[r2SCAN+rVV10] clean (001) surface of Si0.5Ge0.5, 2×1-reconstructed, band of the Si-C stretch of CH3 bonded to Si (mixed with the wag of SiH2 bonded to C and Si; one mode per cell) at the reacting site after the step SiH3CH3(g) → SiH2CH3* + H* (at the two atoms of one dimer (bare Si and bare Si)), A_cell = 2.5 nm² (remark: the product may have lower forms): harmonic vibrational frequency = 708 cm⁻¹, harmonic frequency with H replaced by D = 630 cm⁻¹
[rev-vdW-DF2] clean (0001) surface of ruthenium, band of the Al-C stretch of CH3 bonded to Al (one mode per cell) at the reacting site before the step AlMe2* → AlMe* + Me* (earlier: AlMe3 monomer dissociates at its bond to Me), A_cell = 1.0 nm² (remark: not checked against measurements; one Me had left the Al atom beforehand, which the equation doesn't show; other bonds also changed, which the equation doesn't show): IR intensity per cell from the dynamic dipole normal to the surface = 28 km/mol
[HSE06 on r2SCAN geometries] InP [F-43m], interstitial Cu at the P core of the 90° Shockley partial, Burgers vector 1/6⟨112⟩, line along ⟨110⟩, glide plane (111), core structure: glide set, with the double-period reconstruction, one defect per 16.7 Å of line (remark: not checked against measurements; includes the potential of a charged line, which depends on the cell): +1/-1 charge-state transition energy at the dislocation core, referenced to the bulk valence band edge = 0.58 eV, -1/-3 charge-state transition energy at the dislocation core, referenced to the bulk valence band edge = 1.25 eV
[r2SCAN ΔSCF] non-crystalline In–Ga–Zn oxide with [In]:[Ga]:[Zn] = 1:4:1, O atom (neighbours Ga at 1.90 Å (which has 4 O), Ga at 1.93 Å (5 O), Ga at 2.01 Å (5 O), Zn at 2.05 Å (4 O); 2.34 Å from the defect) at an O vacancy (charge 0; the missing O was bonded to 1 In, 1 Ga and 2 Zn; nearest metals Zn at 1.7 Å, In at 1.7 Å, Zn at 1.8 Å, Ga at 2.4 Å and Ga at 3.6 Å) (remark: not checked against measurements; a learned potential made the glass): O 1s binding energy relative to the average for oxygen in the defect-free film = 0.82 eV